Computed values

* monoclinic Ga2O3, silicon-for-gallium substitution adjacent to a calcium-for-gallium substitution (SiGa–CaGa), charge 0, on the Ga site with 6 O at 1.94 to 2.07 Å and the Ga site with 4 O at 1.84 to 1.87 Å: DFT (r2SCAN) Bader charge on a single Ga atom at 2.8 Å from the defect centre 1.99 e, Bader charge on a single O atom at 2.9 Å from the defect centre -1.50 e, O Bader charge averaged over 2 atoms located 3.4 Å from the center of the defect -1.33 e, Bader charge on a single Ga atom at 3.6 Å from the defect centre 2.00 e, Bader charge on a single O atom at 3.8 Å from the defect centre -1.32 e, Bader charge on a single Ga atom at 4.0 Å from the defect centre 1.91 e